* Ir in place of one Cu atom in the top plane of the Cu(110) surface: BEEF-vdW on rescaled rev-vdW-DF2 geometries (remark: the same calculation in rev-vdW-DF2 missed its lab check on pure metals) substitutional formation energy E_form (Ir supplied by solid iridium, Cu removed to solid copper) 1.16 eV, segregation energy relative to the equivalent site 3.7 Å below the surface (negative if this site is favored) 0.97 eV
* hydrogenated a-SiC containing 42 atom % H (Si40C44H60 supercell), reaction Si-C + CH3OH → Si-OCH3 + H-C of one molecule with one Si-C bond, site-averaged over 3 representative bonds: rev-vdW-DF2 on r²SCAN+rVV10 geometries (remark: barely checked against measurements; the glass is a bond-switching model; probably about 0.2 eV too low, to judge by coupled cluster on molecules; at some sites a higher saddle may lie on the way) E(TS) − E(free molecule) − E(empty glass) 2.97 eV, ΔE‡ relative to the molecule's lowest minimum beside the bond 2.67 eV
* a-TeO2, reaction Te-O + NH3 → Te-NH2 + H-O of one molecule with one Te-O bond, attack on Te bonded to 4 O, cleaving one typical 1.99 Å bond to O that bridges 2 Te at 126°: transition-state theory on r²SCAN+rVV10 (remark: not checked against measurements; a learned potential made the glass; may be several orders of magnitude too high; a higher saddle may lie on the way; no tunnelling or back reaction) common logarithm of the rate constant in s⁻¹ at T = 25 °C, given a molecule neighboring the bond -8.8, reaction rate per bond at 25 °C in equilibrium with a gas reservoir at 1 bar (log10 of the value in s⁻¹) -14.3
* O-site F dopant in amorphous InGaZnO (In/Ga/Zn = 5/1/3), O site, original bond lengths 2.06 Å (Zn) and 2.09, 2.12, 2.46 Å (In): HSE06 (remark: a learned potential made the glass; not checked against measurements; one site in one model) Fermi level, counted upwards from the conduction band minimum, at which the ion takes two electrons and parts into a neutral O vacancy and a distant ion (charge +1) 0.98 eV
* PdSi (space group Pnma), free-standing 0.69 nm thick (010) film, 4 atomic layers, 300 K, current along [001]: r2SCAN (remark: not checked against measurements) conductance per unit width in the ballistic limit (Fermi energy shifted by -0.2 eV) 3.13 G₀/nm, conductance per unit width in the ballistic limit (Fermi energy shifted by -0.1 eV) 3.43 G₀/nm, conductance per unit width in the ballistic limit (Fermi energy shifted by +0.1 eV) 3.30 G₀/nm, conductance per unit width in the ballistic limit (Fermi energy shifted by +0.2 eV) 3.51 G₀/nm
* lone Zn ad-atom on Mg(0001): transition-state theory on PBEsol with r²SCAN+rVV10's prefactor (remark: the same calculation in r2SCAN+rVV10 missed its lab check on barriers; the prefactor is assumed, and may be tenfold off) exchange rate per path with a surface atom at 25 °C 4900 s⁻¹, exchange rate per path with a surface atom at 100 °C 250000 s⁻¹, exchange rate per path with a surface atom at 250 °C 2.2e+07 s⁻¹, exchange rate per path with a surface atom at 400 °C 2.7e+08 s⁻¹
* reaction Cu(P(CH3)3)(Cp)* → Cu(P(CH3)3)* + (Cp)* on Al-terminated θ-CuAl2(001) precovered with 3.3 (Cp) per nm², lateral cell area: 1.83 nm²: harmonic transition-state theory on optB88-vdW//rev-vdW-DF2 (remark: the same calculation in rev-vdW-DF2 missed its lab check on clean surfaces' barriers; the barrier may be far too high, as the path may not begin at the reactant's lowest pose; the surface itself rearranges; the layer rearranges into a higher form than its reference, and a lower one may exist; the search may have missed a lower arrangement of the layer; may be too fast, as any rise to the separated fragments isn't counted) log10(k_f/s⁻¹) at 200 °C 6.9, log10(k_f/s⁻¹) at 300 °C 7.6, log10(k_f/s⁻¹) at 400 °C 8.0
* non-crystalline In-Ga oxide of metal composition In:Ga = 3:1, Ga atom (bonded to 4 O; 2.99 Å from the defect) at an O vacancy (charge 0; the missing O was bonded to 3 In; nearest metals In at 1.6 Å, In at 2.2 Å, In at 2.6 Å, In at 2.8 Å and Ga at 3.0 Å): HSE06 on r²SCAN geometries (remark: such values missed their lab check; a learned potential made the glass) gallium-71 quadrupolar coupling C_Q 8.3 MHz
* Ga-substituted ZnSe (F-43m, Zn-site dopant fraction 6.25%, dopant concentration 1.4×10²¹ cm⁻³), without spin-orbit coupling, periodic arrangement of neutral dopant atoms, undoped bulk r2SCAN cell dimensions: HSE06 on r²SCAN geometries (remark: not checked against measurements; unreliable, as the coarse k-mesh may polarize the carriers falsely; its carriers are neither clearly free nor bound) VBM exchange splitting ΔE_ex (minority − majority) 0.034 eV
* hydroxylated α-Al2O3(1-102), with 4.1 terminal OH and 4.1 bridging OH per nm², after replacing 5.8 OH per nm² by Cl, reaction OH(surface) + HCl(g) → Cl(surface) + H2O(g), A = 1.22 nm² per surface cell: r²SCAN+rVV10 (remark: not checked against measurements; a rebuilt layer, which a real surface needn't reach; the starting surface has a lower form) ΔE_r averaged over the coverage interval starting at 2.5 nm⁻² and ending at this coverage 0.40 eV
* a regular Ga-O bond near the interface of amorphous SiO2 on β-Ga2O3(-201), 0.0 Å into the β-Ga2O3 from interface 1, total charge 0, reaction: Ga-O + HF → Ga-F + H-O: r2SCAN (remark: one path at one site in one model; a route with other bond changes is lower; may include a change elsewhere in the stack; not checked against measurements) activation energy of the forward reaction 1.10 eV, E_a,rev 0.99 eV
* non-crystalline Ga-Zn oxide of metal composition Ga:Zn = 5:1, O atom (bonded to 2 Ga and 1 Zn; 3.40 Å from the defect) at an O vacancy holding two H (charge +2; as one H on metal and a hydroxyl; the missing O was bonded to 3 Ga; nearest metals Ga at 1.9 Å, Ga at 2.0 Å, Ga at 2.1 Å, Zn at 3.0 Å and Ga at 3.1 Å): r2SCAN (remark: not checked against measurements; a learned potential made the glass; without the cell's charged background, about 0.2 eV higher per unit of positive charge; with the core hole its sign may differ) ΔE_B(O 1s, initial state) with respect to the pristine-film O average -0.48 eV, O 1s binding energy shift in the initial-state approximation, relative to the same atom without the defect -0.06 eV
* non-crystalline In-Ga oxide of metal composition In:Ga = 2:1, O atom (bonded to 2 In and 2 Ga; 3.01 Å from the defect) at interstitial H (charge -1; as a hydroxyl; nearest metals Ga at 2.4 Å, In at 2.5 Å, In at 2.7 Å, In at 2.7 Å and In at 2.8 Å): r2SCAN (remark: not checked against measurements; a learned potential made the glass; metals trap two of the electrons, and in HSE06 such forms are almost never as stable as charge +1; without the cell's charged background, about 0.2 eV higher per unit of positive charge; with the core hole its sign may differ) ΔE_B(O 1s, initial state) with respect to the pristine-film O average 0.74 eV, O 1s binding energy shift in the initial-state approximation, relative to the same atom without the defect 0.34 eV
* a Si vacancy near the interface of HfO2/SiO2 on Si(110), 6.5 Å into the Si from interface 4, the lower (110) face of Si against SiO2, at a site bonded to 4 Si: HSE06 (remark: one site in one model; this method missed its lab check) isotropic 29Si hyperfine parameter at the most spin-polarized atom in charge state +1 -250.5 MHz
* monoclinic hafnium oxide (space group No. 14), Lu dopant on a Hf site adjacent to a Ti dopant on a Hf site, Q = +1, S = 1, ~C1: r²SCAN on HSE06 geometries total spin population on the Hf atoms -0.07 electrons, total spin population on the Lu atoms 0.01 electrons, total spin population on the O atoms 2.10 electrons, total spin population on the Ti atoms -0.04 electrons
* rock-salt magnesium oxide, C dopant on an O site, μ_tot(q = +6) = 0 μB, μ_tot(q = +5) = 1 μB: r2SCAN (remark: it has rearranged away from the named sites; one charge is never the lowest (negative U); an unsure charge correction; one charge would lose its carrier to a band; this method missed its lab check) (6+/5+) thermodynamic transition level above the valence band edge -0.92 eV, (6+/5+) thermodynamic transition level below the conduction band edge 6.61 eV
* near-interfacial O_i defect in an a-HfO2/a-In3GaZn2O8 stack, within the a-HfO2 film, 0.8 Å away from interface no. 2, (3 Hf, 1 Zn)-coordinated at net charge 0, (3 Hf, 1 Zn)-coordinated at net charge -2: r2SCAN (remark: one site in one model; shallow levels aren't counted) most stable defect charge state with the Fermi energy at the amorphous In3GaZn2O8 valence-band edge 0.00 e, charge state of lowest formation energy at the conduction band minimum of amorphous In3GaZn2O8 -2 e
* amorphous In-Ga-Zn oxide (In:Ga:Zn = 2:3:1), O atom (bonded to 3 Ga; 3.09 Å from the defect) at an O vacancy (charge 0; the missing O was bonded to 1 In and 2 Ga; nearest metals Ga at 1.6 Å, Ga at 1.6 Å, In at 2.3 Å, Ga at 3.5 Å and Ga at 3.8 Å): r2SCAN (remark: not checked against measurements; a learned potential made the glass; with the core hole its sign may differ) ΔE_B(O 1s, initial state) with respect to the pristine-film O average -0.12 eV, O 1s binding energy shift in the initial-state approximation, relative to the same atom without the defect -0.10 eV
* wurtzite aluminum nitride (space group No. 186), Zn dopant on an Al site adjacent to H in an interstitial position, μ_tot(q = +1) = 1 μB, μ_tot(q = 0) = 0 μB: HISS (remark: such values missed their lab check) photon energy of vertical emission on electron capture at charge +1, if radiative 5.33 eV, vertical photoionization energy for hole emission from charge state +1 1.28 eV
* N vacancy with added F near the interface of Si3N4 on the polar faces of GaN, 1.4 Å inside GaN from interface 1, Si3N4/GaN on the (0001) Ga face: HISS (remark: one site in one model; a metastable level in HSE06; the same calculation in HSE06 missed its lab check) Fermi level position above the GaN VBM where the stable charge state changes between +2 and +1 3.43 eV, Fermi level position above the GaN VBM where the stable charge state changes between +1 and 0 2.77 eV
* Si at the Σ5 CSL twist boundary on the (001) plane of fcc Ir, sitting substitutionally on Ir positions, solute excess counted as 2.71 solute atoms per nm²: LAK + Landauer transport (remark: the same calculation in r2SCAN missed its lab check on pure metals' clean boundaries; may not be converged) change in specific resistance relative to the clean grain boundary 0.087 fΩ m², area-normalized resistance 0.711 fΩ m², average reflection probability R 58.6 %, G/A (Landauer) 0.8246 ×10¹⁵ S/m²
* diamond cubic silicon, substitutional In adjacent to Cr in an interstitial position, charge 0, spin 5/2, about C3v symmetry, nucleus: Si with 3 Si at 2.33 to 2.37 Å, 1 In at 2.60 Å and 1 Cr at 2.81 Å, 2.81 Å from the atom with the most spin, mean of 3 alike: DD-PBE0 on HSE06 geometries net unpaired spin inside the atomic Voronoi polyhedron 0.059 electrons
* aqueous-phase scission of the Si–Si bond in SiH3-SiH3 (a molecular model of silicon) by HF, 6 additional explicit H₂O, etchant at 1 mol L⁻¹, associative reaction path: B3LYP-D4/C-PCM (remark: this method missed its lab check) free-energy increase ΔG at 25 °C between the two states identified by ωB97M-V as setting the barrier 117.2 kJ/mol
* non-crystalline Ga-Zn oxide of metal composition Ga:Zn = 1:5, O atom (bonded to 4 Zn; 2.59 Å from the defect) at an O vacancy holding two H (charge 0; as two H on metals; the missing O was bonded to 4 Zn; nearest metals Zn at 1.6 Å, Zn at 2.1 Å, Zn at 2.1 Å, Zn at 2.7 Å and Zn at 3.5 Å): r2SCAN (remark: such values missed their lab check; a learned potential made the glass; includes a lasting rearrangement of the glass) NQCC C_Q for ¹⁷O -1.81 MHz, EFG asymmetry parameter η 0.21